First-principles data

Within HSE06 on r2SCAN geometries, an O atom (bonded to 1 In and 2 Ga; 2.88 Å from the defect) at an O vacancy holding two H (charge +2; as one H on metal and a hydroxyl; the missing O was bonded to 2 Ga and 1 Zn; nearest metals Ga at 1.7 Å, Zn at 2.1 Å, Ga at 2.9 Å, Ga at 3.1 Å and Zn at 3.3 Å) in amorphous indium gallium zinc oxide with an atomic ratio of In:Ga:Zn = 1:2:1 (remark: such values missed their lab check; a learned potential made the glass; includes a lasting rearrangement of the glass) is found to have a C_Q (e²qQ/h) of ¹⁷O of 6.18 MHz.

Within LAK + Landauer transport, substitutional Sn on Ni sites at the Σ3 (111)[1-10] STGB in CsCl-structured NiAl (areal solute density 7.04 atoms/nm²) (remark: the same calculation in r2SCAN missed its lab check on pure metals' clean boundaries; the solute changed the boundary's structure; may not be converged) is found to have a change in specific resistance relative to the clean grain boundary of 0.482 fΩ m², an area-specific resistance of 1.20 fΩ m², a R̄ of 56.4 % and a specific Landauer conductance (per unit area) of 0.4701 ×10¹⁵ S/m².

Rh on Si's site in 4H-SiC [P63mc] (4H polytype, charge -1, spin 1, on the hexagonal site of Si, about Cs symmetry, nucleus: Si with 4 C at 1.84 to 1.90 Å, 3.1 Å from the atom with the most spin, mean of 2 alike) was studied in r2SCAN on HSE06 geometries (remark: the ground state is unsure), where its atomic spin population (Voronoi partitioning) equals 0.031 electrons.

Within DFT-PBEsol, the band of the symmetric P-H stretch of PH2 bonded to Si (one mode per cell) at the reacting site after the step PH3(g) → PH2* + H* (at the two atoms of one dimer (bare Si and bare Si)) on clean Si$_{0.75}$Ge$_{0.25}$(001)-(2×1) surface (A$_{cell}$ = 2.4 nm²) (remark: not checked against measurements; the product may have lower forms) is found to have an integrated IR absorption intensity per cell, polarised along the surface normal of 1.7 km/mol.

Within DFT-PBEsol, a pair made of a missing Li atom and N at an interstitial site in LiAl [Fd-3m] (in a hole beside the vacant site) (remark: not checked against measurements; may not be converged with the cell's size) is found to have a formation energy relative to that of another arrangement of the same pair of -0.31 eV.

The reaction N(g) → N(surface) on initially bare Al(100), after adsorbing 12.6 N per nm² (1.27 nm² cell) was studied in RPBE//r2SCAN+rVV10 (remark: r2SCAN+rVV10 missed its lab check; a rebuilt layer, which a real surface needn't reach), where its coverage-averaged reaction energy, 0 → this coverage equals -6.68 eV.

A pair made of a Ti-on-Si substitution and a Si-on-N antisite defect in beta-Si$_{3}$N$_{4}$ (charge 0, spin 1/2, on the N site with 3 Si at a mean 1.73 Å, about Cs symmetry, nucleus: Si with 4 N at 1.71 to 1.75 Å, 3.48 Å from the atom with the most spin, mean of 2 alike) was studied in hybrid DFT (HSE06), where its atomic spin population (Voronoi partitioning) equals 0.003 electrons, its spin-up minus spin-down s occupation in the atom's PAW sphere equals 0.001 electrons and its p-orbital spin population in the atom's PAW sphere equals 0.002 electrons.

Co substituting for Si at the (112)[1-10] symmetric tilt grain boundary in C11b WSi2 (one solute atom per 0.82 nm²) was studied in DFT (r2SCAN) (remark: not checked against measurements; the solute relaxes over 1 Å off that site), where its minimum segregation energy over all sites, relative to a substitutional site in bulk WSi$_{2}$ (negative if bound) equals -1.03 eV.

Within r2SCAN-D4//ωB97X-D3(BJ), the gas-phase ligand exchange SiHCl3 + Ga(CH3)3 → SiCl3CH3 + GaH(CH3)2 (remark: not checked against measurements) is found to have a ΔH‡(298 K) relative to separated reactants on the singlet surface of 81.3 kJ/mol.

a (110)-oriented BaTiO$_{3}$/CaTiO$_{3}$ perovskite superlattice (1:1 layering, zero stress, Amm2) was studied in r2SCAN+rVV10 (remark: not checked against measurements; functionals give different forms of the perovskite cell), where its Δr$_{max}$(O) from the ideal site equals 0.26 angstrom.

Within PBEsol with spin–orbit coupling + Landauer transport, the Σ13 (31-40) twin boundary in WC-type TaN (remark: the same calculation in r2SCAN missed its lab check on pure metals' clean boundaries; a lower structure may exist; sensitive to the cell, as the crystal has few channels; may not be converged) is found to have an area-specific resistance of 874 fΩ m², a R̄ of 93.8 % and a specific Landauer conductance (per unit area) of 0.001074 ×10¹⁵ S/m².

The reaction N-H* + AlHMe2 → N-AlMe2* + H2 (first ligand exchange) on AlN(10-10) with adsorbed NH$_{2}$ (one per top Al) and H (one per top N) (lateral cell area of 0.93 nm²) was studied in rev-vdW-DF2//r2SCAN+rVV10 (remark: not checked against measurements), where its adsorption energy of the reactant before it reacts (negative values mean binding) equals -1.51 eV, its energy of the separated products relative to the separated reactants equals -1.87 eV, its ΔE$_{rxn}$ from the separated reactants to the separated products, at the most favourable site found equals -2.13 eV and its reaction energy from separated reactants to adsorbed products, before desorption equals -0.82 eV.